Simulation summary

According to LDA, ZrCoC in P-62m has a magnetic moment per atom of 0.2 Bohr magnetons per atom.

At the r2SCAN+rVV10 level, Co2Pt6Ni in Fmmm shows a magnetic moment per atom of 0.8 Bohr magnetons per atom.

According to BEEF-vdW, the (110) surface of Pt4Ni in I4/m (4.3 Å film) has a magnetic moment per atom of 0.5 Bohr magnetons per atom.

At the LDA level, CaMnF6 in C2/m shows a magnetic moment per atom of 0.4 Bohr magnetons per atom.

At the HSE06 level, Rb2NiBr5 in I4mm shows a magnetic moment per atom of 0.1 Bohr magnetons per atom.

At the TM level, Cr3Ru in P4/mmm (remark: doubtful) shows a magnetic moment per atom of 0.4 Bohr magnetons per atom.

According to r²SCAN, Sr2CaNi9 in R3m (remark: doubtful) has a magnetic moment per atom of 0.2 Bohr magnetons per atom.

At the PBEsol level, a (10-10) film of Ti6CuTe2 (about 12 Å thick (on the ordered crystal's own axes), with Hf for the outermost Ti) shows a magnetic moment per atom of 0.2 Bohr magnetons per atom.

At the HSE06 level, Cr4CuTe8 in F-43m shows a magnetic moment per atom of 0.9 Bohr magnetons per atom.

At the PBEsol level, FePd6Cu2 in Fmmm shows a magnetic moment per atom of 0.5 Bohr magnetons per atom.

At the r²SCAN level, Ti3Co3NiPtAl2 in Cm shows a magnetic moment per atom of 0.5 Bohr magnetons per atom.

According to HSE06, Cu2FeAlO4 in P-3m1 has a magnetic moment per atom of 0.6 Bohr magnetons per atom.